Computed values

When Ga2ZnGeO6 in R3 is calculated with SevenNet-0 (machine-learned potential), the ΔH_f is -1.71 eV atom⁻¹.
When Ni1 Si4 Ti1 in R-3m (uniaxially strained by +1.5% along [11-20]) is calculated with DFT (r2SCAN), the c is 22.65 Å, the calculated density is 4.121 g/cm³, the mean distance to the closest neighbouring atom is 2.352 Å, the distance from silicon to the closest atom in its first coordination shell is 2.270 Å, the maximum first-shell Si–neighbour separation r_max is 2.985 Å and the average transverse strain is -0.435 %.
When O4 Zn2 Zr1 in Pbam is calculated with DFT (LDA), the calculated direct gap E_g,dir is 2.659 eV.
When Sc3Hf2AlRh6 in Immm (-1.2% biaxial strain in the (010) plane) is calculated with r2SCAN+SOC, the electronic density of states near the Fermi level (within about 0.4 eV) is 0.569 states/eV per atom, the E_strained − E_unstrained is 1.339 meV/atom and the average in-plane stress (tensile positive) is -0.553 GPa.